First-principles data

Task: estimate the hybrid DFT (HSE06) result for AgAuBaO4Sr (P-1).
Answer: mixing energy relative to Sr2AgAuO4 and Ba2AgAuO4 in the C2/m structure 2.558 meV atom⁻¹